{"compound": "NaClO4 (sodium perchlorate)", "space_group": "Pnma", "method": "r²SCAN", "highest vibration at Γ, without the longitudinal shift [cm⁻¹]": 1206}
{"compound": "Sr2FeAl3O8", "space_group": "P21", "system": "(011) surface", "method": "r²SCAN", "surface energy [J/m²]": 1.28}
{"compound": "cotunnite-type barium dihydride", "method": "r²SCAN", "density [g/cm³]": 4.17, "energy above competing phases [meV/atom]": -225, "cohesive energy [eV/atom]": 2.87, "experimental value": "density = 4.16 g/cm³"}
{"compound": "pyrite-type CdSe2", "method": "HSEsol", "calculated band gap [eV]": 1.42}